First-principles data

Q: What does r2SCAN meta-GGA give for ScCuAuGa (F-43m)?
A: The mean Bader charge (Sc) is 1.59 e, the mean Bader charge (Cu) is -0.38 e, the mean Bader charge (Au) is -1.32 e and the mean Bader charge (Ga) is 0.12 e.

Task: estimate the r2SCAN meta-GGA result for HfPd9Cu2 (P4/mmm).
Answer: mean Bader charge (Hf) 1.88 e, mean Bader charge (Pd) -0.28 e and mean Bader charge (Cu) 0.30 e